First-principles data

BPSG with an atomic ratio B:P:Si = 3:2:14 (modeled as Si28B6P4O75), reaction Si-O + HBr → Si-Br + H-O of one molecule with one Si-O bond, minimum over the sampled bonds of this type by PBE0-D3(BJ) on r2SCAN+rVV10 geometries (remark: the same calculation in r2SCAN+rVV10 missed its lab check on reaction energies; the glass is a bond-switching model) → overall reaction energy from the free gas molecule and guest-free glass to the product (negative if downhill) -0.22 eV
low-cristobalite SiO2(101) (single-silanol coverage: 4.9 nm⁻²), band of the Hf-N stretch of N bonded to two C and Hf (mixed with the skeletal bend at N bonded to two C and Hf; the lower in wavenumber of 2 such; one mode per cell) at the reacting site before the step O-Hf(C5H5)(NMe2)2* → O-HfH(C5H5)(NMe2)* + MeN=CH2 (earlier: HfCp(NMe2)3 binds at O-H and loses NMe2 as HNMe2), 1.6 nm² surface cell by rev-vdW-DF2 (remark: not checked against measurements) → infrared intensity I⊥ (per cell, field perpendicular to the surface plane) 0.2 km/mol
Al(CH3)2Cp adsorbed on Al-terminated Ni2Al3(10-11) by rev-vdW-DF2 (remark: an adsorbate's ring lies on the surface, and has nearly left its metal) → minimum Al-Al bond length between adsorbate and surface 2.74 Å, smallest bond length between C of the adsorbate and Al of the surface 2.05 Å, longest aluminum-carbon bond length in the adsorbate 2.20 Å, longest carbon-carbon bond length in the adsorbate 1.55 Å
adsorbate-free Re(0001), reaction WF6 → WF5* + F* (dissociative adsorption), 1.05 nm² supercell by RPBE//r2SCAN+rVV10 (remark: r2SCAN+rVV10 missed its lab check on barriers; a barrierless path may exist; a higher saddle may lie on the way; the saddle covers only a later part of the step) → Ea from the start of the path -0.03 eV, apparent barrier referenced to separated reactants 0.84 eV, overall kinetic barrier (largest cumulative energy climb between any state and a later one) 0.87 eV
gas-phase ligand-exchange reaction Si(CH3)3(OCH3) + Al(CH3)3 → Si(CH3)4 + Al(CH3O)(CH3)2 by ωB97X-D3(BJ) → Si–O interatomic distance for the bond that reacts in the first reactant 1.66 Å, Mayer's bond order for the reacting silicon-oxygen bond in the first-listed reactant 1.12, Hirshfeld charge of Si in the first reactant 0.43 e, Al–C interatomic distance for the bond undergoing reaction in the second reactant 1.96 Å, Mayer's bond order for the reacting aluminum-carbon bond in the second-listed reactant 1.05, aluminum partial charge in reactant 2 (Hirshfeld scheme) 0.59 e
HfO2 in the orthorhombic Pbcn structure with 6.25% Mg and 12.5% Nb substitution on the cation sublattice, fully relaxed, single Hf26Nb4Mg2O64 SQS by DFT-r2SCAN (remark: not checked against measurements) → shortest axis of the pseudocubic unit cell 4.877 Å, intermediate pseudocubic lattice parameter 5.196 Å, largest pseudocubic lattice parameter 5.724 Å
Al vacancy near the pseudomorphic Al0.25Ga0.75N/GaN(0001) interface, Ga-polar (0001) GaN/Al0.25Ga0.75N interface 1, 1.6 Å into the Al0.25Ga0.75N, site with 4 N bonds by HISS (remark: one site in one model; the defect moves or rebonds away from this site; a broken-symmetry spin state; the same calculation in HSE06 missed its lab check) → effective U for charge state +2 -1.24 eV, effective U for charge state +1 1.11 eV
Ru grain-boundary diffusion in fcc Rh along the Σ5 (310)[001] symmetric tilt boundary by RPBE (remark: the same calculation in r2SCAN missed its lab check; may depend on the cell's width) → Ea along [1-30], with any defect formation energy included 1.51 eV
unsupported (111) thin film of fluorite-structured CeO2 (Fm-3m) with 6 cation layers, 1×2, no adsorbates, 2 La_Ce + 1 V_O / 102 Å², dopants mid-film by one-shot HSE06 on r2SCAN+rVV10 orbitals and geometries (remark: not checked against measurements; the k-mesh can miss a band edge) → ionisation potential referenced to the higher of the two faces' vacuum levels 7.18 eV, IP (surface with the lower vacuum level) 7.06 eV
hydrogen interstitial near the interface between orthorhombic Hf0.5Zr0.5O2(100) and amorphous Al2O3, 6.4 Å into orthorhombic Hf0.5Zr0.5O2 from interface 1, bonded to 1 O in charge state +1 and to 1 Hf + 2 Zr in charge state -1 by DFT-HSE06 (remark: one site in one model; the H stays a proton, with its electrons on the stack's own atoms; this method missed its lab check) → effective U for charge state 0 -2.53 eV
dissociation of Ru(CO)4* into Ru(CO)3* and CO* on the Ru(0001) surface precovered with CO at 7.9 nm⁻², supercell area of 1.02 nm² by harmonic transition-state theory on r2SCAN+rVV10//rev-vdW-DF2 (remark: the same calculation in rev-vdW-DF2 missed its lab check on clean surfaces' barriers; only an estimate, as no saddle converged; may be too fast, as any rise to the separated fragments isn't counted) → common logarithm of the reaction probability per surface collision from the gas phase at 300 °C, layer blocking not included 0.0
α-Al2O3 (space group R-3c), C_Al-Si_Al pair, charge -1, spin 1/2, about C1 symmetry, nucleus: O with 3 Al at 1.76 to 1.84 Å, 2.29 Å from the atom with the most spin by r2SCAN on HSE06 geometries → nuclear quadrupole coupling constant of ¹⁷O 2.94 MHz, ∫(ρ↑ − ρ↓) dV over the atom's Voronoi cell 0.096 electrons
bare (-111) surface of monoclinic ZrO2, ligand transfer O* + BF3 → O-BF2* + F*, which hands F to a top Zr atom (originally bonded to 6 O), 1.33 nm² supercell by HSE06-D3(BJ)//r2SCAN+rVV10 (remark: not checked against measurements) → reactant adsorption energy before reaction (negative means binding) -2.37 eV
a-In–Ga–Zn–O with cation ratio In:Ga:Zn = 1:1:2, O atom (of a hydroxyl; neighbours Zn at 1.99 Å (which has 4 O), Zn at 2.14 Å (5 O), In at 2.26 Å (5 O); H at 0.989 Å; 0.99 Å from the defect) at interstitial H (charge -1; as a hydroxyl; nearest metals Zn at 2.5 Å, Zn at 2.6 Å, Zn at 2.6 Å, Zn at 2.6 Å and In at 2.7 Å) by DFT-r2SCAN (remark: such values missed their lab check; a learned potential made the glass; it may ionize in a larger cell; metals trap two of the electrons, and in HSE06 such forms are almost never as stable as charge +1; includes a lasting rearrangement of the glass) → oxygen-17 quadrupolar coupling C_Q -4.28 MHz, ηQ 0.67
hexagonal La2O3 (space group P-3m1), Cu on La's site by DD-RSH-CAM (remark: less sure for a partly filled d or f shell; r2SCAN misplaces the host's 4f levels; a lower state may be missing; the host's gap may be too wide; this method missed its lab check) → trap level Et − Ev (4-/2-) 5.69 eV, trap depth Ec − Et (4-/2-) 0.54 eV
monoclinic-phase HfO2 (-111), bare prior to replacing O with 2 Cl (3.1 per square nanometre), recoil ejection of Hf from the surface, kick along the outward normal to the Hf atom, which has 4 Hf-O and 2 Hf-Cl bonds to the surface and lies 2.33 Å below the highest atom, 1.31 nm² cell at 0 K, one trajectory after a recoil of 21.91 eV, the departing fragment being the kicked atoms with any ligands that hung on them, less any that have broken away by r2SCAN molecular dynamics (remark: may be off, as the trajectory didn't conserve energy well) → surface-normal kinetic energy of the escaping fragment at 123.71 fs 1.11 eV, surface-normal kinetic energy of the escaping fragment at 193.58 fs 0.36 eV, surface-normal kinetic energy of the escaping fragment at 243.68 fs 1.62 eV, surface-normal kinetic energy of the escaping fragment at 284.27 fs 0.85 eV, surface-normal kinetic energy of the escaping fragment at 380.06 fs 0.15 eV